First-principles data

r²SCAN+D3(BJ)-ATM predicts that monoclinic ZnCd2C3N6 in C2/m, No. 12 (-1% isotropic strain within the (010) plane) has a lowest zone-center optical phonon frequency (negative if imaginary) of 85.47 cm-1, an average electronic part of the relative permittivity of 4.282 and an orientationally averaged refractive index in the long-wavelength limit of 2.069.

r²SCAN+rVV10 predicts that FeC4O4 in Ibam (on the lattice of RuC4O4) has an average distance from each atom to its closest neighbor of 1.216 Å and an average Fe-site bond length (4 nearest neighbors) of 1.794 Å.

r2SCAN predicts that monoclinic AlGa2P2Sb in Cm, No. 8 (-2% isotropic strain within the (100) plane) (remark: doubtful) has an ε_s of 12.

vdW-DF3-opt2 gives tetragonal AgSc2AsSe2 in I-4m2, No. 119 (uniaxial strain ε = +3% along [100]) a V/N of 27 Å3/atom.

r2SCAN gives trigonal Ca2FeO3 in P-3m1, No. 164 a ΔH_f of -2.5 eV per atom.

HSE06 gives tetragonal Zn2SnSiAs4 in I-42m, No. 121 (external pressure of 1.5 GPa) a V/N of 23 Å3/atom.

HSE06 predicts that Gd3AlO in P-4m2 has a ΔH_f of -1.3 eV per atom.

vdW-DF-C09 predicts that KSr2SbO in P4/mmm has a V/N of 26 Å3/atom.